First-principles data

Within B2GP-PLYP-D3(BJ)//ωB97X-D3(BJ), the gas-phase EI fragmentation pathway SiHBr₂I + e⁻ → SiHBr₂ + I⁺ + 2e⁻ (remark: not checked against measurements) is found to have a thermodynamic threshold (T = 0 K) of 13.31 eV.
the gas-phase ion-pair formation e⁻ + GeH3(vinyl) → GeH2(vinyl)⁺ + H⁻ + e⁻ was studied in PBE0-D3(BJ)//ωB97X-D3(BJ) (remark: not checked against measurements), where its thermodynamic threshold (T = 0 K) equals 9.94 eV.
Within CCSD(T)//ωB97X-D3(BJ), the gas-phase dissociative ionization e⁻ + Ti(NMe2)(OH) → Ti(OH) + NMe2⁺ + 2 e⁻ (remark: not checked against measurements; a ground state's spin is unsure; the ion is taken intact, though it has a lower isomer) is found to have a thermodynamic threshold (T = 0 K) of 12.84 eV.
Within CCSD(T)//ωB97X-D3(BJ), the gas-phase dissociative ionization e⁻ + SbHMe → SbMe + H⁺ + 2 e⁻ (remark: not checked against measurements) is found to have a thermodynamic threshold (T = 0 K) of 16.18 eV.
Within PBE0-D3(BJ)//ωB97X-D3(BJ), the F-loss channel forming CF₃CFI⁻ in DEA to gaseous C₂F₅I (parent molecule: pentafluoroiodoethane) (remark: not checked against measurements) is found to have a thermodynamic threshold (T = 0 K) of 2.65 eV.
Within PBE0-D3(BJ)//ωB97X-D3(BJ), the gas-phase dissociative ionization e⁻ + Ru(CO)4(NMe3) → Ru(CO)3(NMe3) + CO⁺ + 2 e⁻ (remark: not checked against measurements) is found to have a thermodynamic threshold (T = 0 K) of 15.25 eV.
Within B2GP-PLYP-D3(BJ)//ωB97X-D3(BJ), the electron-induced ion-pair dissociation of gaseous IrBr(CO)₂ into CO⁺ and IrBr(CO)⁻ (remark: not checked against measurements) is found to have a thermodynamic threshold (T = 0 K) of 13.35 eV.
the gas-phase electron-impact dissociative ionization P(SH) + e⁻ → P⁺ + SH + 2e⁻ was studied in ωB97M-V//ωB97X-D3(BJ) (remark: not checked against measurements; a ground state's spin is unsure), where its thermodynamic threshold (T = 0 K) equals 13.04 eV.